We ran DFT-HSE06 on BaEu3Zn2 (space group P4mm) and found that its polycrystalline transverse sound velocity is 1.596 km/s and its Debye temperature ΘD from the average sound velocity is 156.4 K.